{"compound": "BaLaAlO4", "space_group": "P2_12_12_1, no. 19", "method": "r2SCAN, quasi-harmonic to first order", "mean linear thermal expansion coefficient at 300 K from r2SCAN [10⁻⁶/K]": 10.8, "r²SCAN mean coefficient of linear thermal expansion (CLTE) between 300 and 1000 K [10⁻⁶/K]": 11.9, "average Grüneisen parameter at 300 K (r2SCAN)": 1.63, "α_V B_T (300 K, r²SCAN) [MPa/K]": 3.57}
{"compound": "Ni2ZnSi2", "space_group": "P-3m1, no. 164", "method": "r2SCAN, quasi-harmonic to first order", "mean linear thermal expansion coefficient at 300 K from r2SCAN [10⁻⁶/K]": 11.5, "r²SCAN mean coefficient of linear thermal expansion (CLTE) between 300 and 1000 K [10⁻⁶/K]": 12.4, "average Grüneisen parameter at 300 K (r2SCAN)": 1.88, "α_V B_T (300 K, r²SCAN) [MPa/K]": 5.59}
{"compound": "Zr6Co16Ge7", "space_group": "Fm-3m, no. 225", "method": "r2SCAN, quasi-harmonic to first order", "mean linear thermal expansion coefficient at 300 K from r2SCAN [10⁻⁶/K]": 10.27, "r²SCAN mean coefficient of linear thermal expansion (CLTE) between 300 and 1000 K [10⁻⁶/K]": 11.1, "average Grüneisen parameter at 300 K (r2SCAN)": 1.80, "α_V B_T (300 K, r²SCAN) [MPa/K]": 5.20}
{"compound": "BaLa2ZnO5", "space_group": "I4/mcm, no. 140", "method": "r2SCAN, quasi-harmonic to first order", "mean linear thermal expansion coefficient at 300 K from r2SCAN [10⁻⁶/K]": 13.8, "r²SCAN mean coefficient of linear thermal expansion (CLTE) between 300 and 1000 K [10⁻⁶/K]": 14.7, "average Grüneisen parameter at 300 K (r2SCAN)": 2.04, "α_V B_T (300 K, r²SCAN) [MPa/K]": 4.78}
{"compound": "NaV2O4", "space_group": "Pmmn, no. 59", "method": "r2SCAN, quasi-harmonic to first order", "mean linear thermal expansion coefficient at 300 K from r2SCAN [10⁻⁶/K]": 13.3, "r²SCAN mean coefficient of linear thermal expansion (CLTE) between 300 and 1000 K [10⁻⁶/K]": 14.3, "average Grüneisen parameter at 300 K (r2SCAN)": 1.05, "α_V B_T (300 K, r²SCAN) [MPa/K]": 2.92}
{"compound": "ZnInGaO4", "space_group": "R3m, no. 160", "method": "r2SCAN, quasi-harmonic to first order", "mean linear thermal expansion coefficient at 300 K from r2SCAN [10⁻⁶/K]": 5.8, "r²SCAN mean coefficient of linear thermal expansion (CLTE) between 300 and 1000 K [10⁻⁶/K]": 7.3, "average Grüneisen parameter at 300 K (r2SCAN)": 1.11, "α_V B_T (300 K, r²SCAN) [MPa/K]": 3.07}
{"compound": "Sm2Ir2Cu", "space_group": "Immm, no. 71", "method": "r2SCAN, quasi-harmonic to first order", "mean linear thermal expansion coefficient at 300 K from r2SCAN [10⁻⁶/K]": 10.62, "r²SCAN mean coefficient of linear thermal expansion (CLTE) between 300 and 1000 K [10⁻⁶/K]": 10.9, "average Grüneisen parameter at 300 K (r2SCAN)": 1.96, "α_V B_T (300 K, r²SCAN) [MPa/K]": 3.99}
{"compound": "CaRuRhSi2", "space_group": "I-4m2, no. 119", "method": "r2SCAN, quasi-harmonic to first order", "mean linear thermal expansion coefficient at 300 K from r2SCAN [10⁻⁶/K]": 8.4, "r²SCAN mean coefficient of linear thermal expansion (CLTE) between 300 and 1000 K [10⁻⁶/K]": 9.1, "average Grüneisen parameter at 300 K (r2SCAN)": 1.39, "α_V B_T (300 K, r²SCAN) [MPa/K]": 3.06}
{"compound": "Cs2Li2SiO4", "space_group": "P-1, no. 2", "method": "r2SCAN, quasi-harmonic to first order", "mean linear thermal expansion coefficient at 300 K from r2SCAN [10⁻⁶/K]": 18.7, "average Grüneisen parameter at 300 K (r2SCAN)": 1.11, "α_V B_T (300 K, r²SCAN) [MPa/K]": 2.16}
{"compound": "YScO3", "space_group": "Pnma", "method": "r2SCAN, quasi-harmonic to first order", "mean linear thermal expansion coefficient at 300 K from r2SCAN [10⁻⁶/K]": 7.7, "r²SCAN mean coefficient of linear thermal expansion (CLTE) between 300 and 1000 K [10⁻⁶/K]": 9.0, "average Grüneisen parameter at 300 K (r2SCAN)": 1.49, "α_V B_T (300 K, r²SCAN) [MPa/K]": 3.96}
{"compound": "ZnTi4N3", "space_group": "P6_3/mmc, no. 194", "method": "r2SCAN, quasi-harmonic to first order", "mean linear thermal expansion coefficient at 300 K from r2SCAN [10⁻⁶/K]": 7.8, "r²SCAN mean coefficient of linear thermal expansion (CLTE) between 300 and 1000 K [10⁻⁶/K]": 9.17, "average Grüneisen parameter at 300 K (r2SCAN)": 1.56, "α_V B_T (300 K, r²SCAN) [MPa/K]": 4.52}
{"compound": "zircon-type YAsO4", "space_group": "I4_1/amd, no. 141", "method": "r2SCAN, quasi-harmonic to first order", "mean linear thermal expansion coefficient at 300 K from r2SCAN [10⁻⁶/K]": 3.8, "r²SCAN mean coefficient of linear thermal expansion (CLTE) between 300 and 1000 K [10⁻⁶/K]": 4.9, "average Grüneisen parameter at 300 K (r2SCAN)": 0.65, "α_V B_T (300 K, r²SCAN) [MPa/K]": 1.51}